DFT-r2SCAN run on orthorhombic PbZrO3 (lead zirconate) in #55, Ar_i center (remark: this charge state isn't settled) finished: distance from the Ar atom to its nearest neighbour, O (charge +2) = 2.53 Å, distance from the Ar atom to its nearest neighbour, O (charge 0) = 2.55 Å, distance from the Ar atom to its nearest neighbour, O (charge -2) = 2.52 Å